First-principles data

an O vacancy near the interface of amorphous Al2O3 on amorphous InGa3Zn2O8, 1.1 Å into the amorphous InGa3Zn2O8 from interface 1 | HSE06 (remark: one site in one model; shallow levels aren't counted; a lower structure may be missing) | stable charge across the gap of amorphous InGa3Zn2O8 2 e
TiO2:Y,Li (rutile, 1 Y_Ti + 1 Li_i in 8 f.u.), most stable configuration found, cell and ions fully relaxed, P1 symmetry, ideal rutile axes (a ≤ b) | r2SCAN+rVV10 (remark: not checked against measurements; the cell is polar, so this may be a frozen ferroelectric's response; undoped rutile TiO2 comes out much too soft; includes local shifts around the defects) | ionic polarization from formal charges 12.6 μC/cm²
C [Fd-3m], O on C's site, charge +1, 1 unpaired electron, no free-carrier scattering, 1e20 defects/cm³ | HSE06 (partly with r2SCAN force constants) + T-matrix and Boltzmann transport (remark: the same calculation in r2SCAN missed its lab check on dopants that give free carriers; leaves out scattering by the defect's spin or reorientation; from a small supercell, whose images affect the defect strongly) | mean phonon-defect scattering rate from the mass change alone (4 THz) 0.0045 ns⁻¹ | mean phonon-defect scattering rate from the mass change alone (6 THz) 0.024 ns⁻¹ | mean phonon-defect scattering rate from the mass change alone (8 THz) 0.085 ns⁻¹ | mean phonon-defect scattering rate from the mass change alone (12 THz) 0.60 ns⁻¹ | mean phonon-defect scattering rate from the mass change alone (16 THz) 3.7 ns⁻¹ | mean phonon-defect scattering rate from the mass change alone (24 THz) 10 ns⁻¹
monoclinic hafnium oxide, P dopant on an O site (P_O), O site surrounded by 3 Hf atoms averaging 2.08 Å away, m_tot(q = +3) = 0 μB, m_tot(q = +2) = 1 μB, q = +3 not in its ground-state configuration | r²SCAN (remark: it has rearranged away from the named sites; one charge is never the lowest (negative U)) | mass-weighted displacement ΔQ between the charge states (+3/+2) 5.39 amu^½ Å | largest displacement of an atom between the charge states (+3/+2) 0.63 Å
polar orthorhombic (Pca21) Hf0.5Zr0.5O2 with V on 6.25% of the cation sites and N on 3.12% of the anion sites, stress-free, one quasi-random Hf15Zr15V2O62N2 cell, single domain, axis 1 the long one and 3 along the polarization as counted from fluorite | PBEsol (remark: not checked against measurements) | elastic constant C11 308 GPa | elastic constant C22 361 GPa | elastic constant C33 360 GPa | elastic constant C23 118 GPa | elastic constant C13 91 GPa | elastic constant C12 117 GPa
bare Mo(110) surface, C atom (in C10H24MoN3; bonded to N and 3 C; one of 2 alike) of reacted Mo(NtBu)2(NMe2)2 (split into C10H24MoN3 (on Mo) and C2H6N (on Mo)), adsorption density 0.65 nm⁻² | r2SCAN ΔSCF on r2SCAN+rVV10 geometries (remark: not checked against measurements; other products may be lower) | core-level C 1s binding-energy shift (relative to C bonded to N and 3 C in gaseous Mo(NtBu)2(NMe2)2, after adding the adsorbate-free surface's work function) -0.16 eV | initial-state part of the C 1s shift (relative to C bonded to N and 3 C in gaseous Mo(NtBu)2(NMe2)2, after adding the adsorbate-free surface's work function) 1.78 eV | final-state (screening) part of the C 1s shift (relative to C bonded to N and 3 C in gaseous Mo(NtBu)2(NMe2)2, after adding the adsorbate-free surface's work function) -1.94 eV
the aqueous conversion of [Bi(C2H5O7P2)(OH)(H2O)4]⁻ (distorted pentagonal bipyramidal, singlet, ligand bound by 2 phosphoryl O, protonated at alcohol O and phosphoryl O) to [Bi(C2H5O7P2)(OH)(H2O)2]⁻ (octahedral, singlet, ligand bound by 1 alcohol OH and 2 phosphoryl O, protonated at coordinated alcohol O and phosphoryl O), balanced by liquid water; ligand, in any protonation state: 1-hydroxyethane-1,1-diphosphonate | LC-ωPBE-D3(BJ)/SMD//B3LYP-D4 with no outer waters (remark: not checked against measurements) | standard Gibbs energy change at 25 °C -3.5 kJ/mol
α-cristobalite SiO2 (101) with silanol number α_OH = 4.9 nm⁻² (single silanols), surface O atom (bonded to H and Si, and to Hf of the adsorbate; level with the adsorbate-free surface's top heavy atom) beside the adsorbed product of the step O-HfCl3* + H2O → O-HfCl2(OH)* + HCl (earlier: HfCl4 binds at O-H and loses Cl as HCl), adsorption density 0.61 nm⁻² | r2SCAN ΔSCF on r2SCAN+rVV10 geometries (remark: its lab check passed, but had no case like this; the product may have lower forms) | core-level O 1s binding energy (from the vacuum level of the adsorbate-free surface, calibrated to one measured line) 539.78 eV | core-level O 1s binding-energy shift (relative to the substrate's own line) 1.81 eV | initial-state part of the O 1s shift (relative to the substrate's own line) 1.56 eV | final-state (screening) part of the O 1s shift (relative to the substrate's own line) 0.25 eV